Simulation summary

1. low-density amorphous InGaZnO$_{4}$ (4.75 g/cm³), O atom (bonded to 3 In and 1 Ga; to 2 In and 1 Ga without the defect; 2.51 Å from the defect) at an O vacancy holding one H (charge -1; as H on metal; the missing O was bonded to 2 In and 1 Ga; nearest metals Ga at 1.9 Å, In at 2.0 Å, In at 2.2 Å, Zn at 3.3 Å and Zn at 3.4 Å): r2SCAN (remark: not checked against measurements; a learned potential made the glass; the structure isn't a minimum in HSE06; metals trap two of the electrons, and in HSE06 such forms are almost never as stable as charge +1; without the cell's charged background, about 0.2 eV higher per unit of positive charge; with the core hole its sign may differ) initial-state O 1s core-level binding energy shift relative to the O average in the defect-free film 0.36 eV, O 1s binding energy shift in the initial-state approximation, relative to the same atom without the defect 0.53 eV